Calculated properties

## beta-Si$_{3}$N$_{4}$ [P6$_{3}$/m], H$_{i}$, spin magnetic moments of 1 and 0 μB in charge states 0 and -1, respectively, metastable in charge state 0
hybrid DFT (HSE06) results
remark: one charge is never the lowest (negative U); from an extrapolated curve; such barriers missed their lab check, and real ones can be far lower
hole capture barrier E$_{b}$ (classical, CCD, initial charge state q = -1): 0.08 eV

## monoclinic HfO$_{2}$, nearest-neighbor H$_{i}$–N$_{i}$ pair, spin magnetic moments of 1 and 0 μB in charge states +1 and 0, respectively, metastable in charge state +1
HISS results
remark: one charge is never the lowest (negative U); the host also self-traps holes; from an extrapolated curve; such barriers missed their lab check, and real ones can be far lower
hole capture barrier E$_{b}$ (classical, CCD, initial charge state q = 0): 0.02 eV

## InGaZnO4 [P2/m], Pt on Ga's site, with its cations ordered, net spin 1 μB at charge +2 and 0 μB at charge +1
HISS results
remark: such barriers missed their lab check, and real ones can be far lower
classical electron-capture energy barrier from the crossing of the configuration-coordinate curves, initial charge +2: 0.97 eV
Marcus barrier height for electron trapping at the defect with charge +2: 1.16 eV
hole capture barrier E$_{b}$ (classical, CCD, initial charge state q = +1): 0.02 eV
Marcus barrier height for hole trapping at the defect with charge +1: 0.03 eV

## 4H-SiC, Si$_{i}$, N↑ − N↓ equivalent to 1 μB at q = +1 and 0 μB at q = 0
DFT (r2SCAN) results
remark: a lower state was found; one charge is never the lowest (negative U); such barriers missed their lab check, and real ones can be far lower
classical electron-capture energy barrier from the crossing of the configuration-coordinate curves, initial charge +1: 0.48 eV
Marcus barrier height for electron trapping at the defect with charge +1: 0.37 eV
Marcus barrier height for hole trapping at the defect with charge 0: 0.72 eV

## GaN, Ge$_{N}$, spin magnetic moments of 1 and 2 μB in charge states +4 and +3, respectively, metastable in charge state +4
HISS results
remark: it has rearranged away from the named sites; one charge is never the lowest (negative U); the same atoms are lower as another defect; the spin is unsure; a lower electronic state was found; one vibration describes it poorly; from an extrapolated curve; such barriers missed their lab check, and real ones can be far lower
classical electron-capture energy barrier from the crossing of the configuration-coordinate curves, initial charge +4: 0.78 eV

## α-quartz SiO$_{2}$ [P3$_{2}$21], Ir$_{Si}$, spin magnetic moments of 2 and 3 μB in charge states +1 and 0, respectively, metastable in charge state +1
DFT (r2SCAN) results
remark: from an extrapolated curve; such barriers missed their lab check, and real ones can be far lower
hole capture barrier E$_{b}$ (classical, CCD, initial charge state q = 0): 0.01 eV